Calculated properties

crystal; case; functional; remark; log10 of the equilibrium fractional coverage by the intact molecule at 250 °C, ignoring reactions
chlorinated monoclinic HfO2(-111), with 2.3 terminal Cl and 6.9 bridging Cl per nm²; tricarbonyl(trimethylenemethane)ruthenium adsorbed, 1.31 nm² cell, gas at 10 Pa; transition-state theory on ωB97M-V//r²SCAN+rVV10; "not checked against measurements; includes the strain of a crowded layer"; -8.3